First-principles data

WC gives In₃AsSb₂ (100) in I-4m2, No. 119 (film thickness 4.5 Å) an ionization energy of 4.7 eV.
PBE0@PBE gives beta-Si₃N₄ (0001) in P6₃/m, No. 176 (film thickness 7.3 Å) an ionization energy of 7.1 eV.